Q: What does HSE give for Cu replacing Ti in anatase TiO2 [No. 141] (net spin 5 μB at charge +2 and 4 μB at charge +1) (remark: the same atoms are lower as another defect; the host also self-traps holes; from an extrapolated curve; such barriers missed their lab check, and real ones can be far lower)?
A: The classical barrier to hole trapping by the defect in charge state +1, from configuration-coordinate curves is 0.03 eV and the Marcus activation energy for hole capture by the defect in charge state +1 is 0.03 eV.

Task: estimate the HSE result for C on O's site in monoclinic ZrO2 [P21/c] (on the O site with 3 Zr neighbours at a mean 2.09 Å, net spin 2 μB at charge +2 and 1 μB at charge +1, in a metastable form at charge +2) (remark: one charge is never the lowest (negative U); the host also self-traps holes; such barriers missed their lab check, and real ones can be far lower).
Answer: classical barrier to hole trapping by the defect in charge state +1, from configuration-coordinate curves 0.77 eV and Marcus activation energy for hole capture by the defect in charge state +1 0.79 eV